First-principles data

Formula  Case  Functional  Remark  Result
bare Pd(111)  reaction AlMe3 → AlMe2* + Me* (dissociative adsorption), 1.05 nm² cell  RPBE//r2SCAN+rVV10  not checked against measurements; its electronic state is in doubt  pre-reaction adsorption energy, negative when bound -0.54 eV; reaction energy relative to the separated reactants -0.83 eV
V_O near the SiO2/GaN(1-100) interface  5.4 Å into the amorphous SiO2 from interface 1, at a site bonded to 2 Si  r²SCAN  one site in one model; shallow levels aren't counted  stable charge state q at EF = EV (GaN) 2 e; lowest-energy charge state with the Fermi level at the GaN CBM 0.00 e